Calculated properties

- Si(001) 2x1 (rest of the surface covered with Cl), reaction Al(CH3)3(g) → Al(CH3)2* + CH3* (dissociative adsorption) at the two atoms of one dimer (bare Si and bare Si), 2.36 nm² cell: HSE06-D3(BJ)//r2SCAN+rVV10 with a ωB97M-V cluster correction (remark: not checked against measurements) reaction energy ΔE (separated reactants → product) -2.94 eV
- non-crystalline In–Ga–Zn oxide with [In]:[Ga]:[Zn] = 1:4:1, O atom (neighbours Ga at 1.89 Å (which has 4 O), Ga at 1.98 Å (4 O), Ga at 1.98 Å (4 O), In at 2.57 Å (5 O); 2.51 Å from the defect) at an O vacancy (charge +2; the missing O was bonded to 2 In and 1 Ga; nearest metals Ga at 2.2 Å, In at 2.5 Å, In at 2.6 Å, Ga at 3.1 Å and In at 3.4 Å): LAK on r2SCAN geometries (remark: such values missed their lab check; a learned potential made the glass) ¹⁷O quadrupole coupling constant (C_Q) 3.36 MHz, ηQ 0.52